With r²SCAN, we obtain for Cu6Au2Ga in C2/m a N(EF) of 0.27 per eV per atom.
Calculations on ZrTaFe in Amm2 with r²SCAN yield a free-carrier plasma frequency of 1.72 eV, an RMS Fermi velocity of 1.70 ×10⁵ m/s, a resistivity–mean free path product (ρλ) of 31.1 ×10⁻¹⁶ Ω m², a lowest plasma frequency ωp of 0.86 eV, a largest intraband plasma frequency of 2.04 eV and a ρλ product along the best axis of 23.1 ×10⁻¹⁶ Ω m².
With r2SCAN+U, we obtain for Cs2Mn(SO4)2·6H2O in P21/c a mean Bader atomic volume of cesium of 36.8 Å³, a mean Bader atomic volume of manganese of 10.3 Å³, a mean Bader atomic volume of hydrogen of 1.7 Å³, a mean Bader atomic volume of sulfur of 3.6 Å³ and a mean Bader atomic volume of oxygen of 18.2 Å³.
With r²SCAN, we obtain for TiIrGa2 in Cmcm a calculated bandgap energy of 0.00 eV.
Calculations on Sr8PtAg2 in C2/m with r²SCAN yield a N(EF) of 0.74 per eV per atom.
Calculations on Co2Ni4Rh3 in P-1 with r²SCAN yield a N(EF) of 0.90 per eV per atom.
With r²SCAN, we obtain for CaAl in Cmcm an average Ca Bader charge of 1.25 e and an average Al Bader charge of -1.25 e.
With r²SCAN, we obtain for Mg3Rh4Ge in P4/mmm a real part of the dielectric function at 633 nm of -2.9 and an absorptive part ε2 of the complex permittivity for 633 nm light of 19.